the gas-phase reaction PtI3 → PtI2 + I was studied in PBE0-D3(BJ), where its Pt-I distance to the leaving ligand in the reactant equals 2.492 Å, its total Wiberg-Mayer bond order to the leaving ligand equals 0.75, its relaxed force constant of the bond that breaks equals 202 N/m, its Bader charge on the leaving ligand in the reactant equals -0.07 e and its electronic dissociation energy to unrelaxed fragments equals 240 kJ/mol.